Calculated properties

SnGe4S2Te3 in Cm, neutral vacancy on the Ge sublattice (site 1 of 4), 30-atom cell, from the pure elements by revTPSS (remark: doubtful: it includes the strain energy of another functional's geometry) → defect formation energy 0.32 eV
ordered HfAs0.5P0.5 in R3m, neutral vacancy on the As sublattice, 52-atom cell, from the pure elements by r²SCAN+SOC (remark: doubtful: it includes the strain energy of another functional's geometry) → defect formation energy 3.99 eV
V5O12 in P1, neutral O vacancy (site 8 of 12), 34-atom cell, O-rich by r2SCAN → defect formation energy 2.85 eV
Hf4SnAsN2 in P-6m2, neutral Hf-on-Sn antisite, 32-atom cell, from the pure elements by PET-OMat-S (machine-learned potential) → defect formation energy 0.91 eV
In7AlN8 in P3m1, neutral N vacancy (site 1 of 8), 48-atom cell, from the pure elements by MS-PBEl (remark: doubtful: it includes the strain energy of another functional's geometry) → defect formation energy 1.08 eV
TaNi5 in F-43m, neutral vacancy on the Ni sublattice (16-fold site), 24-atom cell, Ni-rich by TM (remark: doubtful: it includes the strain energy of another functional's geometry) → defect formation energy 2.50 eV
Ta2W2Mo3P7 in P3m1, neutral interstitial Ta, 56-atom cell, from the pure elements by r2SCAN → defect formation energy 6.99 eV
GaAlBN3 in Cmc21, neutral interstitial N, 24-atom cell, from the pure elements by PBEsol → defect formation energy 2.39 eV